SevenNet-l3i5 (machine-learned potential) run on ordered Al0.375Ga0.625Te0.5Se0.25S0.25, two-dimensional crystal finished: ΔE_mix vs. isostructural 2D Ga4Te2SeS and 2D Al4Te2SeS = -10.85 meV per atom